Computed values

formula & symmetry & method & refractive index na (E ∥ a) & refractive index for polarisation parallel to the b-axis & refractive index for light polarized along the c axis \\
\hline
Ba2AlSbSe5 & Cmc21 & r2SCAN meta-GGA & 2.844 & 2.585 & 2.525 \\